Computed values

Q: What does PBEsol give for the (10-10) surface of CrMnTe2 in P-3m1, no. 164 (14.2 Å film)?
A: The surface energy is 0.61 J/m2.

Q: What does LDA give for a neutral P vacancy (next to 1 Al and 3 Ga) in GaAlNP in P3m1 (under -1% of biaxial strain in the (0001) plane (on the ordered crystal's own axes), 32-atom cell)?
A: The mean outward shift of the defect site's first shell of neighbours is -0.108 Å and the largest shift of a host atom is 0.490 Å.

Task: estimate the LDA result for the (110) surface of CdZnSb4 in F222 (6.9 Å film).
Answer: electron affinity 4.54 eV

Task: estimate the LDA result for a neutral O interstitial in Fe2Co3Ni3 in P-4m2 (32-atom cell, from the pure elements).
Answer: defect formation energy -0.34 eV

Task: estimate the PBE0@PBE result for the (11-20) surface of PbSnSSe in R3m, no. 160 (8.5 Å film).
Answer: computed band gap 2.19 eV

Task: estimate the MACE-MPA-0 (machine-learned potential) result for NiCuAg in Cmcm, no. 63.
Answer: energy of formation 0.16 eV/atom

Q: What does PBEsol give for MoSi3C4 in P3m1, no. 156 (remark: without LO-TO splitting)?
A: The top optical phonon is 830 cm-1.

Q: What does r2SCAN+rVV10 give for neutral antisite Si on the Ni sublattice in RuNiSi2 in P21, no. 4 (32-atom cell, from the pure elements) (remark: doubtful: it includes the strain energy of another functional's geometry)?
A: The defect formation energy is 3.04 eV.